Computed values

Sr-Si co-doped wurtzite GaN with 25% Sr and 25% Si on the cation sites (stress-free, one quasi-random Ga24Sr12Si12N48 cell) was studied in DFT (LDA) (remark: not checked against measurements), where its static dielectric constant in the c-plane, strain-clamped equals 12.84 and its clamped static relative permittivity along the c axis equals 15.15.